DFT results

When the Ga_Ge defect (site 1 of 3) in HfCo6Ge4Si2 (space group P312) (1-in-12 replacement) is calculated with r2SCAN (remark: doubtful: the cells may differ in a second way, such as a distortion that only some of them made, so their differences needn't come from the stated change), the average DOS within approximately ±0.4 eV of the Fermi level is 0.525 states/eV per atom.
We ran r²SCAN+SOC on Cd substituting for In (10-fold site) in BaIr2In9 (space group P6/mmm) (1 in 18) and found that its average DOS within approximately ±0.4 eV of the Fermi level is 0.206 states/eV per atom.